WC in #187, La diffusion by exchange with a vacancy, W-site species + V_W pair, chemical-potential range cut off by elemental precipitation or spontaneous vacancies, stability against other compounds not imposed by r2SCAN (remark: this method missed its lab check; may not be converged with the cell's size; diffusion in real samples may be far faster) → activation energy of diffusion with equilibrium vacancies, W-rich 9.07 eV, activation energy of diffusion with equilibrium vacancies, C-rich 8.61 eV